Al3 As5 Ga3 P1 (P1, #1), neutral V$_{\mathrm{As}}$ defect (site 1 of 5), pure-element reservoirs, 24-atom supercell by MS2 (remark: doubtful: it includes the strain energy of another functional's geometry) -> formation enthalpy 3.60 eV
As1 Ga6 N2 P3 (P3m1, #156), neutral V$_{\mathrm{N}}$ defect (site 1 of 2), pure-element reservoirs, 36-atom supercell by SevenNet-l3i5 (machine-learned potential) -> formation enthalpy 0.81 eV
Nb1 Pt2 Sc1 Sn2 (Pmn2$_{1}$, #31), neutral Sn$_{\mathrm{Pt}}$ defect (next to 1 Nb, 3 Sc and 4 Sn), pure-element reservoirs, 24-atom supercell by HSE06 hybrid DFT (remark: doubtful: it includes the strain energy of another functional's geometry) -> formation enthalpy 6.11 eV
GaAlSeS (P-3m1), neutral Ga-on-Al antisite, 32-atom cell, from the pure elements by PBEsol+D3(BJ) (remark: doubtful: it includes the strain energy of another functional's geometry) -> formation enthalpy 0.15 eV